Computed values

In impurity at a Σ19 [1-10](331) symmetric tilt GB in fcc Cu, solute swapped for a Cu atom 2.3 Å from the plane of the boundary, one per 1.11 nm² of boundary area
functional: DFT (r2SCAN)
remark: this method missed its lab check
segregation energy from a substitutional site in bulk Cu (negative if bound): -0.46 eV